First-principles data

Q: What does DFT-HSE06 give for an O vacancy in the interfacial region of orthorhombic HfO$_2$(100) on amorphous SiO$_2$ (site 4.5 Å deep in the orthorhombic HfO$_2$ layer from interface 1, bound to 3 Hf atoms) (remark: one site in one model; a nearby site is lower; a lower state of another sort isn't counted; this method missed its lab check)?
A: The Fermi energy, from the orthorhombic HfO$_2$ VBM, at which charge states +2 and +1 are equally stable is 3.94 eV, the ε(+2/+1) below the CBM of orthorhombic HfO$_2$ is 2.09 eV, the trap energy E$_T$ − E$_V$ for the +2/+1 transition, with respect to the a-SiO$_2$ valence band is 4.52 eV and the trap level (+2/+1) below E$_C$ of a-SiO$_2$ is 2.95 eV.